Computed values

Formula & Space group & Case & Theory & Result \\
\hline
Sr2AgAuP2 & P-6m2 & - & PET-OMat-S (machine-learned potential) & GH 34.52 GPa; isotropic Young's modulus in the Voigt–Reuss–Hill (VRH) scheme 86.98 GPa; elastic stiffness constant C11 132.5 GPa; elastic stiffness constant C12 50.22 GPa; elastic stiffness constant C13 30.85 GPa; elastic stiffness constant C33 79.11 GPa \\
BiSbI6 & - & free-standing 2D crystal, uniaxial strain εxx = +2%, x ∥ shortest lattice vector & DFT (PBE) & electron affinity χ 4.1 eV \\